gas-phase ion-pair formation e⁻ + ReO3Me → ReO3⁻ + CH3⁺ + e⁻ by PBE0-D3(BJ)//ωB97X-D3(BJ) (remark: not checked against measurements) => thermochemical reaction threshold ΔE(0 K) 10.08 eV
gas-phase dissociative electron attachment e⁻ + Me-amd → CH3NC(CH3)N⁻ + CH3, parent molecule: the neutral radical of the N,N'-dimethylacetamidinato ligand by CCSD(T)//ωB97X-D3(BJ) (remark: not checked against measurements) => thermochemical reaction threshold ΔE(0 K) 1.31 eV
Cl⁻ production by DEA to gas-phase WO2Cl2 with WO2Cl as the neutral fragment by CCSD(T)//ωB97X-D3(BJ) (remark: not checked against measurements; some of this molecule's thresholds have a large triples correction) => thermochemical reaction threshold ΔE(0 K) 1.04 eV
the gas-phase dissociative ionization e⁻ + Pt(CO)2(NH3) → Pt(CO)(NH3) + CO⁺ + 2 e⁻ by r2SCAN-D4//ωB97X-D3(BJ) (remark: not checked against measurements) => thermochemical reaction threshold ΔE(0 K) 14.75 eV
gas-phase ion-pair formation e⁻ + AgCl(CNMe) → Ag(CNMe)⁺ + Cl⁻ + e⁻, CNMe: methyl isocyanide by r2SCAN-D4//ωB97X-D3(BJ) (remark: not checked against measurements) => thermochemical reaction threshold ΔE(0 K) 6.67 eV
the gas-phase dissociative electron attachment e⁻ + TiF3(NH3) → TiF2(NH3)⁻ + F by ωB97M-V//ωB97X-D3(BJ) (remark: not checked against measurements; spin-contaminated) => thermochemical reaction threshold ΔE(0 K) 5.84 eV
neutral loss of CO on electron ionization of gaseous Ru(CO)2(PF3) (products: Ru(CO)(PF3)⁺ + CO + 2 e⁻) by ωB97M-V//ωB97X-D3(BJ) (remark: not checked against measurements; far from the other functionals) => thermochemical reaction threshold ΔE(0 K) 8.71 eV
gas-phase ion-pair dissociation e⁻ + GeH3Br → GeH2Br⁺ + H⁻ + e⁻ by CCSD(T)//ωB97X-D3(BJ) (remark: not checked against measurements) => thermochemical reaction threshold ΔE(0 K) 10.66 eV
gas-phase dissociative electron attachment e⁻ + Sn(OH)(dmamp) → Sn(dmamp) + OH⁻, dmamp: 1-dimethylamino-2-methyl-2-propoxo by PBE0-D3(BJ)//ωB97X-D3(BJ) (remark: not checked against measurements) => thermochemical reaction threshold ΔE(0 K) 2.43 eV
F⁻ production by DEA to gas-phase PbF3 with PbF2 as the neutral fragment by PBE0-D3(BJ)//ωB97X-D3(BJ) (remark: not checked against measurements) => thermochemical reaction threshold ΔE(0 K) -1.75 eV
gas-phase dissociative ionization e⁻ + HNEt2 → CH3CH2NHCH2⁺ + CH3 + 2 e⁻, parent molecule: diethylamine by B2GP-PLYP-D3(BJ)//ωB97X-D3(BJ) (remark: this method's mean absolute error is over its lab check's limit) => thermochemical reaction threshold ΔE(0 K) 9.03 eV
the gas-phase dissociative ionization e⁻ + InMe(NMe2) → In(NMe2) + CH3⁺ + 2 e⁻ by r2SCAN-D4//ωB97X-D3(BJ) (remark: not checked against measurements) => thermochemical reaction threshold ΔE(0 K) 10.91 eV
FeO⁻ formation by electron attachment to gas-phase FeOCl with loss of a neutral chlorine atom by ωB97M-V//ωB97X-D3(BJ) (remark: not checked against measurements; a ground state's spin is unsure; spin-contaminated) => thermochemical reaction threshold ΔE(0 K) 2.37 eV
the gas-phase dissociative ionization e⁻ + SiF(NCO) → SiF + NCO⁺ + 2 e⁻ by B2GP-PLYP-D3(BJ)//ωB97X-D3(BJ) (remark: not checked against measurements) => thermochemical reaction threshold ΔE(0 K) 16.71 eV
the gas-phase ion-pair formation e⁻ + Ag(C2H4) → Ag⁻ + C2H4⁺ + e⁻ by ωB97M-V//ωB97X-D3(BJ) (remark: not checked against measurements) => thermochemical reaction threshold ΔE(0 K) 9.23 eV
the gas-phase ion-pair formation e⁻ + Ru(CO)3(OH2) → Ru(CO)3⁻ + H2O⁺ + e⁻ by r2SCAN-D4//ωB97X-D3(BJ) (remark: not checked against measurements) => thermochemical reaction threshold ΔE(0 K) 11.38 eV
gas-phase dissociative ionization e⁻ + SnH(vinyl) → SnH⁺ + C2H3 + 2 e⁻ by PBE0-D3(BJ)//ωB97X-D3(BJ) (remark: not checked against measurements) => thermochemical reaction threshold ΔE(0 K) 10.02 eV
Cl⁻ production by DEA to gas-phase C2H3Cl with C2H3 as the neutral fragment, parent molecule: chloroethylene by PBE0-D3(BJ)//ωB97X-D3(BJ) (remark: not checked against measurements) => thermochemical reaction threshold ΔE(0 K) 0.51 eV
SnF2⁻ formation by electron attachment to gas-phase SnF3 with loss of a neutral fluorine atom by r2SCAN-D4//ωB97X-D3(BJ) (remark: not checked against measurements) => thermochemical reaction threshold ΔE(0 K) 1.63 eV
gas-phase dissociative electron attachment e⁻ + MoCp2(OMe)2 → MoCp2(OMe) + OCH3⁻ by r2SCAN-D4//ωB97X-D3(BJ) (remark: not checked against measurements) => thermochemical reaction threshold ΔE(0 K) 0.97 eV
gas-phase electron-impact dissociative ionization e + WO2H2 → WO2H⁺ + H + 2e by B2GP-PLYP-D3(BJ)//ωB97X-D3(BJ) (remark: not checked against measurements) => thermochemical reaction threshold ΔE(0 K) 12.19 eV
gas-phase ion-pair formation e⁻ + Al(MeCp)Me → AlMe⁺ + MeCp⁻ + e⁻ by ωB97M-V//ωB97X-D3(BJ) (remark: not checked against measurements) => thermochemical reaction threshold ΔE(0 K) 7.98 eV
the gas-phase dissociative ionization e⁻ + Si(nPr)F3 → Si(nPr)F2⁺ + F + 2 e⁻ by B2GP-PLYP-D3(BJ)//ωB97X-D3(BJ) (remark: not checked against measurements) => thermochemical reaction threshold ΔE(0 K) 14.17 eV
Mn(CO)4⁻ formation by electron attachment to gas-phase MnH(CO)4 with loss of a neutral hydrogen atom by B2GP-PLYP-D3(BJ)//ωB97X-D3(BJ) (remark: not checked against measurements; the double hybrid and the other functionals disagree) => thermochemical reaction threshold ΔE(0 K) -0.53 eV
gas-phase reaction e + Cr(PF3) → PF3⁺ + Cr + 2e by B2GP-PLYP-D3(BJ)//ωB97X-D3(BJ) (remark: not checked against measurements) => thermochemical reaction threshold ΔE(0 K) 11.33 eV
electron-impact ion-pair formation from gas-phase Fe(CO)5 producing Fe(CO)4⁻ and CO⁺ by PBE0-D3(BJ)//ωB97X-D3(BJ) (remark: not checked against measurements; the double hybrid and the other functionals disagree) => thermochemical reaction threshold ΔE(0 K) 13.37 eV
gas-phase electron-impact dissociative ionization e + AlCl3(NH3) → AlCl2(NH3)⁺ + Cl + 2e by B2GP-PLYP-D3(BJ)//ωB97X-D3(BJ) (remark: not checked against measurements) => thermochemical reaction threshold ΔE(0 K) 11.40 eV
gas-phase electron-impact dissociative ionization e + MoO2Cl(OH) → MoO2(OH)⁺ + Cl + 2e by PBE0-D3(BJ)//ωB97X-D3(BJ) (remark: not checked against measurements) => thermochemical reaction threshold ΔE(0 K) 13.26 eV
neutral loss of CN on electron ionization of gaseous CHF2CN (products: CHF2⁺ + CN + 2 e⁻), parent molecule: difluoroacetonitrile by ωB97M-V//ωB97X-D3(BJ) => thermochemical reaction threshold ΔE(0 K) 13.66 eV
the gas-phase dissociative ionization e⁻ + HfCl(NH3) → HfCl⁺ + NH3 + 2 e⁻ by ωB97M-V//ωB97X-D3(BJ) (remark: not checked against measurements; spin-contaminated) => thermochemical reaction threshold ΔE(0 K) 8.05 eV
gas-phase dissociative ionization e⁻ + Ti(OMe)3 → Ti(OMe)2⁺ + OCH3 + 2 e⁻ by B2GP-PLYP-D3(BJ)//ωB97X-D3(BJ) (remark: not checked against measurements) => thermochemical reaction threshold ΔE(0 K) 10.98 eV
the gas-phase ion-pair formation e⁻ + EtCOMe → CH3CH2CO⁺ + CH3⁻ + e⁻, parent molecule: 2-butanone by ωB97M-V//ωB97X-D3(BJ) (remark: not checked against measurements) => thermochemical reaction threshold ΔE(0 K) 10.26 eV